Simulation summary

Crystal	System	Method	Remark	Isotropic hf interaction constant a of ⁶⁹Ga [MHz]	⁶⁹Ga anisotropic hyperfine parameter b (A∥ = a + 2b) [MHz]
gallium nitride GaN	rhenium on the gallium site, charge +1, spin 1/2, about Cs symmetry, nucleus: Ga with 4 N at 1.93 to 1.97 Å, 3.15 Å from the atom with the most spin	DD-PBE0 on HSE06 geometries	the isotropic part lacks core polarization	-7.93	0.50